Q: What does PBEsol on r²SCAN geometries give for O_N at the (111) CTB with a cation twin plane in cubic titanium nitride (Fm-3m, cubic) (remark: not checked against measurements; the reference site may not be converged)?
A: The segregation energy at the site closest to the fault plane (negative = bound) is -0.052 eV.

Q: What does CCSD(T)//ωB97X-D3(BJ) give for dissociative electron ionisation of isolated CF3OO (products: CF3, O2⁺, 2 e⁻) (parent molecule: trifluoromethylperoxyl radical) (remark: not checked against measurements)?
A: The thermodynamic threshold energy at 0 K is 13.71 eV.

Q: What does hybrid DFT (HSE06) give for H-decorated O vacancy near the interface of amorphous HfO2 on amorphous InGaZn4O7 (z = 0.6 Å into amorphous InGaZn4O7, with z = 0 at interface 1) (remark: one site in one model)?
A: The M_tot (spin) for charge state +1 is 0.00 μ_B, the nearest-neighbor distance of the H atom, to Ga, charge state +1 is 1.603 Å and the IAO charge of the H atom, charge state +1 is -0.24 e.

Task: estimate the ωB97M-V//ωB97X-D3(BJ) result for gaseous ZrCpCl (name: chloro(cyclopentadienyl)zirconium) (remark: the singlet is spin-contaminated, so the true gap is probably about twice this).
Answer: ΔE(triplet → singlet) excluding zero-point energy 0.10 eV

Q: What does LAK ΔSCF on r²SCAN geometries give for a W atom (bonded to 2 O at 2.14 to 2.23 Å and 6 W at 2.60 to 3.35 Å; in the electrode's outer plane) in a stack of amorphous HfO2 between W(110) electrodes with 6.2 more O per nm² (remark: atoms' shifts narrowly missed their lab check; one small model of the interface; the stack has a lower, rebuilt form)?
A: The W 4f7/2 BE (vs. E_F, calibrated to one measured line) is 31.50 eV and the W 4f core-level shift relative to the mean binding energy inside the electrode is 0.35 eV.

Task: estimate the PBEsol + Boltzmann transport with a constant mean free path result for H-phase Ti2CS (cell and coordinates from the r²SCAN meta-GGA) (remark: not checked against measurements).
Answer: transverse ordinary magnetoresistance Δρ/ρ_0 (three-axis mean, B × mean free path = 100 T·nm) 4.6 %, transverse ordinary magnetoresistance Δρ/ρ_0 (three-axis mean, B × mean free path = 1000 T·nm) 120 %, orbital Δρ_∥/ρ_0 averaged over three axes at Bℓ = 100 T·nm 2.5 % and orbital Δρ_∥/ρ_0 averaged over three axes at Bℓ = 1000 T·nm 35 %

Q: What does scalar-relativistic PBE0 give for a pair of neutral Co and Tc atoms in vacuum (lowest-energy state found, classical scattering from the repulsive branch, as a function of c.m. collision energy) (remark: not checked against measurements)?
A: The diffusion cross section at 100 eV is 3.61 Å², the diffusion cross section at 300 eV is 2.35 Å², the diffusion cross section at 1000 eV is 1.36 Å² and the diffusion cross section at 3000 eV is 0.733 Å².

Q: What does ωB97X-D3(BJ) give for the reactant complex of the gas-phase protolysis MoOCl4 + (CH3)2NNH2 → MoO(CH3N(CH3)NH)Cl3 + HCl (singlet)?
A: The d(Mo–Cl) for the bond broken by the reaction is 2.45 Å, the Mayer bond order of the Mo–Cl bond broken in the reaction is 0.82, the d(H–N) for the bond broken by the reaction is 1.02 Å, the Mayer bond order of the H–N bond broken in the reaction is 0.90, the Mo–N separation for the bond created by the reaction is 2.16 Å and the Mayer bond order for the molybdenum–nitrogen bond established in the course of the reaction is 1.06.

Q: What does ωB97M-V//ωB97X-D3(BJ) give for ReF5⁻ formation by electron attachment to gas-phase ReF6 with loss of a neutral fluorine atom (remark: not checked against measurements)?
A: The thermodynamic threshold energy at 0 K is 0.47 eV.

Task: estimate the transition-state theory on r²SCAN+rVV10 result for (cyclopentadienyl)trimethoxohafnium adsorbed on amorphous SiO2 surface bearing 4.1 OH groups per nm² (surface cell area 1.45 nm², p = 10 Pa) (remark: not checked against measurements; one patch of a glass that a learned potential made; the slab has a lower form).
Answer: log10 of the equilibrium site occupancy (fraction of sites) by the intact molecule at 250 °C, neglecting reactions -5.0

Task: estimate the binary-encounter-Bethe (BEB) theory on Hartree-Fock orbitals with an ωB97M-V threshold result for gaseous AlCl(OH) (name: chloro(hydroxo)aluminium) (remark: not checked against measurements).
Answer: Maxwellian electron-impact ionization rate coefficient at T_e = 2 eV 3.1e-16 m³/s, Maxwellian electron-impact ionization rate coefficient at T_e = 3 eV 2.1e-15 m³/s, Maxwellian electron-impact ionization rate coefficient at T_e = 5 eV 1.2e-14 m³/s and Maxwellian electron-impact ionization rate coefficient at T_e = 10 eV 5.8e-14 m³/s

Task: estimate the scalar-relativistic r²SCAN result for a pair of neutral B and Cd atoms in vacuum (pair potential normalized to the Coulomb repulsion of the bare nuclei, lowest electronic state obtained) (remark: not checked against measurements).
Answer: ratio of the interatomic potential to the unscreened nuclear Coulomb repulsion at 1.5 Å 0.00206, ratio of the interatomic potential to the unscreened nuclear Coulomb repulsion at 1.6 Å 0.00136, ratio of the interatomic potential to the unscreened nuclear Coulomb repulsion at 1.8 Å 0.000412, ratio of the interatomic potential to the unscreened nuclear Coulomb repulsion at 2 Å -0.000109 and ratio of the interatomic potential to the unscreened nuclear Coulomb repulsion at 2.2 Å -0.000342

Task: estimate the r²SCAN ΔSCF on r²SCAN+rVV10 geometries result for a C atom (in C5H7O2; bonded to 3 H and C; one of 2 alike) of reacted acetylacetone (enol) (split into C5H7O2 (on Hf) and H (on O)) on clean (-111)-oriented monoclinic HfO2 surface (coverage 0.76 × 10¹⁴ cm⁻²) (remark: its lab check passed, but had no case like this; other products may be lower).
Answer: C 1s core-electron binding energy (CEBE) from the adsorbate-free substrate's vacuum level on a scale anchored to one measured line 290.25 eV

Q: What does DFT-LDA give for an antiparallel bilayer of boron phosphide on WS2 sliding from AbA Ba to AbA Cb stacking (stacking listed bottom to top, anions in uppercase, layers strained to a common in-plane lattice constant) (remark: not checked against measurements; the LDA lacks long-range dispersion)?
A: The interlayer binding energy (in AbA Cb stacking) is 13.19 meV/Å².

Q: What does unimolecular rate theory on PBE0-D3(BJ) give for gaseous Al(C2H5)2I (partial pressure 10 Pa in 100 Pa of N2) (remark: the same calculation in ωB97M-V missed its lab check on main-group rates)?
A: The log10 of the total unimolecular decomposition rate constant in s⁻¹ at 100 °C, one-step channels is -5.9, the log10 of the total unimolecular decomposition rate constant in s⁻¹ at 200 °C, one-step channels is -1.9, the log10 of the total unimolecular decomposition rate constant in s⁻¹ at 300 °C, one-step channels is 0.7, the log10 of the total unimolecular decomposition rate constant in s⁻¹ at 400 °C, one-step channels is 2.6 and the onset temperature of one-step unimolecular decomposition, criterion k_tot = 0.01 s⁻¹ is 195 °C.

Q: What does CCSD(T)//ωB97X-D3(BJ) give for the vapor-phase conversion of MoOCl4 and SiH2I2 into MoOCl3I and SiH2ClI by exchange of ligands (remark: not checked against measurements; its basis overbinds saddles with such heavy atoms, so the barrier is probably too low)?
A: The enthalpy of activation at 298 K (singlet pathway, from separated reactants) is 63.1 kJ mol⁻¹.

Task: estimate the hybrid DFT (HSE06) result for boron replacing zirconium in t-zirconia (remark: the host's gap may be too narrow; not checked against measurements).
Answer: transition level ε(-1/+3) measured from the VBM 1.73 eV and transition level ε(-1/+3) measured down from the CBM 4.01 eV

Task: estimate the ωB97M-V//ωB97X-D3(BJ) result for the BCl2(NH3) + Cl⁻ channel of DEA to gaseous BCl3(NH3) (remark: not checked against measurements).
Answer: thermodynamic threshold energy at 0 K 1.50 eV

Task: estimate the PBEsol + non-self-consistent spin-orbit coupling result for a freestanding nanowire (growth direction [110], diameter 1.26 nm) of cubic platinum (Fm-3m, cubic) (23 atoms/cell).
Answer: DOS at E_F 1.79 states/(eV atom)

Task: estimate the scalar-relativistic r²SCAN result for a pair of neutral V and Tc atoms in vacuum (lowest electronic state identified).
Answer: E(HOMO) at a distance of 0.6 Å -3.19 eV, E(HOMO) at a distance of 0.7 Å -3.78 eV, E(HOMO) at a distance of 0.8 Å -3.98 eV, E(HOMO) at a distance of 0.9 Å -3.86 eV, E(HOMO) at a distance of 1 Å -3.77 eV and E(HOMO) at a distance of 1.1 Å -3.73 eV

Task: estimate the optB88-vdW//rev-vdW-DF2 result for the reaction CF2CCHC(CF2)O* → CFCCHC(CF2)O* + F* on Al-terminated θ-CuAl2(001) (remark: not checked against measurements).
Answer: reaction energy for separately adsorbed reactants and products -2.04 eV

Task: estimate the RPBE result for the bcc Mo(110)/H/bcc Mo(110) junction with 3.6 H atoms per nm² (bottom layer named first, in-plane close-packed directions parallel) (remark: the same calculation in r2SCAN missed its lab check; an idealized interface).
Answer: smallest work of separation among the possible fracture planes 4.56 J m⁻²

Q: What does HSE06 on r²SCAN geometries give for an In atom (bonded to 5 O; 3.62 Å from the defect) at interstitial H (charge +1; as a hydroxyl; nearest metals In at 2.5 Å, Zn at 2.5 Å, Zn at 2.5 Å, Ga at 2.7 Å and Ga at 3.0 Å) in amorphous mixed oxide of indium, gallium and zinc in the atomic proportions 3:1:2 (remark: such values missed their lab check, which had only other elements; a learned potential made the glass)?
A: The ¹¹⁵In quadrupolar coupling constant C_Q is -117 MHz.

Q: What does HSE06 on r²SCAN+rVV10 geometries give for monoclinic (P21/c) ZrO2 with Gd on 6.25% of the cation sites, Ce on 3.12% of the cation sites and compensating vacancies on 1.56% of the O sites (stress-free, one quasi-random Zr29Gd2CeO63 cell) (remark: not checked against measurements; 4f levels left out)?
A: The calculated bandgap energy (counting any defect levels) is 3.64 eV.

Q: What does ωB97M-V/SMD//B3LYP-D4 give for the third transition state in the aqueous cleavage of the Ga-P bond of Ga(OH)2(H2O)-PH2 (a cluster model of GaP) by HF (3 further explicit waters, etchant at 1 mol/L, a path on which the metal first binds the new group; at this point: Ga-P breaks)?
A: The Ga-P WBO (bond to leaving group) is 0.22, the charge of the central Ga in Knizia's intrinsic atomic orbital scheme is 1.33 e and the intrinsic atomic orbital (IAO) charge of the departing phosphorus is 0.12 e.

Q: What does ωB97X-D3(BJ) give for gaseous AsMe2(NCO) (name: (isocyanato)dimethylarsine)?
A: The stockholder (Hirshfeld) charge on As is 0.30 e, the stockholder (Hirshfeld) charge on each methyl ligand is -0.03 e and the Hirshfeld charge on the isocyanato ligand is -0.24 e.

Q: What does ωB97M-V//ωB97X-D3(BJ) give for the gas-phase dissociative ionization e⁻ + InI3 → InI2⁺ + I + 2 e⁻ (remark: not checked against measurements)?
A: The thermodynamic threshold energy at 0 K is 9.89 eV.

Task: estimate the PBE0-D3(BJ) result for the gas-phase reaction Zn(OEt)2 + HF → ZnF(OEt) + EtOH (remark: not checked against measurements; the saddle lies below the separated products; the reactants first form a complex; the barrier from the reactants' complex may be much higher).
Answer: single-step enthalpy barrier at 298 K from separated reactants -52.2 kJ mol⁻¹ and ΔS‡ (298 K, 1 bar), one step, relative to separated reactants -147 J/(mol K)

Task: estimate the r²SCAN+rVV10 result for the etch step HCl(g) → Cl (on 2 Ru) + H (on 2 Ru) (HCl breaking its H-Cl bond) on bare RuAl(110) (1.00 nm² cell) (remark: not checked against measurements; r2SCAN+rVV10's magnetism here may be an artefact).
Answer: E_ads before reaction (negative = bound) -0.49 eV

Task: estimate the hybrid DFT (HSE06) result for magnesium replacing gallium in ZB gallium arsenide (lowest-energy configuration for each charge state).
Answer: diagonal component of the isotropic elastic dipole tensor, P_11 = P_22 = P_33 (charge state -1, E_F at VBM, positive for lattice expansion) 3.1 eV

Q: What does DFT (r2SCAN) give for wurtzite ZnO with Ca on 25% of the cation sites ((0001) film at -3% biaxial strain, one quasi-random Zn36Ca12O48 cell) (remark: not checked against measurements)?
A: The unit-cell edge length a is 3.277 Å and the unit-cell edge c is 5.439 Å.

Task: estimate the r²SCAN-D4//ωB97X-D3(BJ) result for dissociative electron ionisation of an isolated RhCl3 molecule giving neutral RhCl2, Cl⁺ and 2 outgoing electrons (remark: not checked against measurements; a ground state's spin is unsure).
Answer: thermodynamic threshold energy at 0 K 15.34 eV